DFT results

Σ5 (310)[001] symmetric tilt grain boundary in CsCl-type NiAl; PBEsol + Landauer transport (remark: the same calculation in r2SCAN missed its lab check on pure metals' clean boundaries); specific resistance 0.556 fΩ m²; mean electron reflection probability 35.9 %; Landauer conductance per area 0.6453 ×10¹⁵ S/m²
hcp Ru(0001) / Ta-terminated NaCl-structure TaN(111) / hcp Ru(0001) heterostructure, the TaN being 15 atomic planes thick, written from the bottom layer up, lattice-matched with 4:3:4 surface cells, strains up to 0.3%, close-packed rows misoriented by 30° at the lower interface and 30° at the upper; PBEsol + Landauer transport (remark: the same calculation in r2SCAN missed its lab check on sharp joins of pure metals; an idealized interface; a lower structure may exist); specific resistance 2.00 fΩ m²; mean electron reflection probability 76.8 %; Landauer conductance per area 0.3839 ×10¹⁵ S/m²
the Σ39 (111) twist grain boundary in fcc Ir; PBEsol + Landauer transport (remark: the same calculation in r2SCAN missed its lab check); specific resistance 0.412 fΩ m²; mean electron reflection probability 44.1 %; Landauer conductance per area 1.070 ×10¹⁵ S/m²
the Σ37 (610)[001] symmetric tilt grain boundary in fcc Al; LAK + Landauer transport (remark: the same calculation in r2SCAN missed its lab check); specific resistance 0.277 fΩ m²; mean electron reflection probability 28.4 %; Landauer conductance per area 1.024 ×10¹⁵ S/m²
fcc Au Σ13(320)/[001] STGB; PBEsol + spin-orbit coupling + Landauer transport (remark: the same calculation in r2SCAN missed its lab check); specific resistance 0.172 fΩ m²; mean electron reflection probability 13.3 %; Landauer conductance per area 0.7753 ×10¹⁵ S/m²
[1-100] symmetric tilt grain boundary with boundary plane (11-24) in hcp Zr; r2SCAN + Landauer transport (remark: this method missed its lab check; a lower structure may exist; may depend on the cell's size; the boundary changed form in its last relaxation); specific resistance 5.27 fΩ m²; mean electron reflection probability 74.6 %; Landauer conductance per area 0.1414 ×10¹⁵ S/m²
the asymmetric 43.1° grain boundary (3 -15 5)/(13 -9 3) (Σ37) in fluorite CoSi2; LAK + Landauer transport (remark: the same calculation in r2SCAN missed its lab check on pure metals' clean boundaries); specific resistance 3.06 fΩ m²; mean electron reflection probability (incident from the (3 -15 5) grain) 70.8 %; mean electron reflection probability (incident from the (13 -9 3) grain) 71.1 %; Landauer conductance per area 0.2317 ×10¹⁵ S/m²
Si-terminated fluorite NiSi2(111) / one sheet of graphene / Si-terminated fluorite NiSi2(111) junction, listed from the bottom up, matched at 3:7:3 surface cells, strained by up to 0.7%, each crystal's close-packed rows turned from the last one's by 11° then 11°, the two leads aligned, taking the sheet's zigzag rows; PBEsol + Landauer transport (remark: the same calculation in r2SCAN missed its lab check on sharp joins of pure metals; an idealized interface; tunneling, so only an order of magnitude); specific resistance 172 fΩ m²; mean electron reflection probability 99.1 %; Landauer conductance per area 0.005769 ×10¹⁵ S/m²